Calculations on the (101) surface of CuRhSiS4 (Imma) (ending in half a plane of Si over Cu) with r2SCAN meta-GGA yield a work function of 5.60 eV.
Calculations on a (11-21) slab of Al3PdNi2Zr3 (#189) (top layer PdAl, then Zr) with r2SCAN meta-GGA yield a work function of 4.42 eV.